Simulation summary

o-SiP was studied in r²SCAN+rVV10, where its cohesive energy equals 4.35 eV per atom.
α-Zr was studied in r²SCAN+rVV10, where its cohesive energy equals 5.97 eV per atom. Measurements on Zr (P63/mmc) find a cohesive energy of 610 kJ/mol, or 6.322 eV per atom (enthalpy of atomisation).
Within r²SCAN+rVV10, In3 La1 (Pm-3m) is found to have a cohesive energy of 3.64 eV per atom.
Within DFT-r2SCAN, Cr2 O4 Zn1 (Fd-3m) is found to have a cohesive energy of 5.11 eV per atom.
FeSi-type PdGa was studied in r²SCAN+rVV10, where its cohesive energy equals 4.41 eV per atom.
argyrodite-type Ag7AsS6 was studied in DFT-r2SCAN, where its cohesive energy equals 3.04 eV per atom.
Within DFT-r2SCAN, Sc2Al (P63/mmc) is found to have a cohesive energy of 4.26 eV per atom.
Within DFT-r2SCAN, Ag1 Cs2 F4 (Cmce) is found to have a cohesive energy of 3.42 eV per atom.